Computed values

When SiC (No. 187) is calculated with r2SCAN (remark: doubtful: it includes the strain energy of another functional's geometry), the energy relative to the R3m phase is 1482 meV per atom.

When wurtzite ZnS (P63mc) (started as wurtzite) is calculated with PBE, the energy relative to the R3m phase is 1.58 meV per atom.